Compound  Space group  Theory  Result
tetragonal Mg-Mn-Ru-Ga compound MgMnRu4Ga2  #123  LDA  theoretical bandgap energy 0.00 eV
tetragonal Mn-Pt-Pd compound MnPt4Pd3  #139  revTPSS  average volume per atom 14.6 A^3/atom